With r²SCAN+rVV10, we obtain for monoclinic LiSbBr4 in P2/m an energy above hull of 27 meV/atom, a cohesive energy of 2.72 eV/atom, a density of 4.29 g/cm³ and a formation energy with spin-orbit coupling of -0.986 eV/atom.